formula & space group & case & method & remark & surface energy [J m⁻²] & expt. \\
\hline
InAl$_{3}$AsBi$_{3}$ & Cm, no. 8 & (010)-oriented surface, 6.6 Å thin film & r2SCAN+rVV10 & doubtful: it includes the strain energy of another functional's geometry & 0.56 & - \\
IrCo5 & Cmmm & (010) surface, 10.5 Å film & GGA-PBEsol & - & 3.03 & - \\
LuHf2Zr & P-6m2 & (11-20) surface, 4.8 Å film & MACE-MPA-0 (machine-learned potential) & - & 1.45 & - \\
CoPtNi intermetallic & I4mm, no. 107 & (110)-oriented surface, 5.6 Å thin film & EAM (force field) & - & 2.41 & - \\
Cu$_{4}$Al$_{3}$ intermetallic & C2/m, no. 12 & (100)-oriented surface, 12.7 Å thin film & GGA-PBEsol & - & 1.53 & - \\
moganite (silica) & - & (001)-oriented surface, 13.7 Å thin film & WC & doubtful: it includes the strain energy of another functional's geometry & 2.30 & SiO2 (phase not stated): mean surface energy = 0.287 J/m² \\
tantalum tungsten silicide Ta$_{2}$WSi$_{6}$ & C222, no. 21 & (001)-oriented surface, 19.6 Å thin film & AM05 & doubtful: it includes the strain energy of another functional's geometry & 2.59 & - \\
InAlPAs & R3m & (11-20) surface, 6.1 Å film & PET-OMat-S+D3(BJ) (machine-learned potential) & - & 0.81 & - \\
CaBe2Ge2-type LaNi$_{2}$As$_{2}$ & - & (100)-oriented surface, 6.3 Å thin film & MACE-MPA-0 (machine-learned potential) & - & 0.97 & - \\
Al2Si2O7 & C2/c & (001) surface, 13.2 Å film & MACE-MPA-0 (machine-learned potential) & - & 1.35 & - \\
rock-salt scandium monoselenide & Fm$\bar{3}$m, no. 225 & (001)-oriented surface, 10.8 Å thin film & GGA-PBE & doubtful: it includes the strain energy of another functional's geometry & 0.21 & - \\
LiMgN & Pnma & (001) surface, 5.0 Å film & GGA-PBEsol & - & 1.87 & - \\
zinc nickel telluride ZnNiTe$_{2}$ & P$\bar{3}$m1, no. 164 & (10$\bar{1}$0)-oriented surface, 7.3 Å thin film & PET-OMat-S (machine-learned potential) & - & 0.20 & - \\
CoPdSi2 & P21 & (001) surface, 9.2 Å film & PET-OMat-S (machine-learned potential) & - & 1.11 & - \\
RuPdZnPb & P4mm & (110) surface, 9.1 Å film & MACE-MPA-0 (machine-learned potential) & - & 0.72 & - \\
alpha-magnesium hydride & P4$_{2}$/mnm, no. 136 & (001)-oriented surface, 6.0 Å thin film & GGA-PBE & - & 0.63 & - \\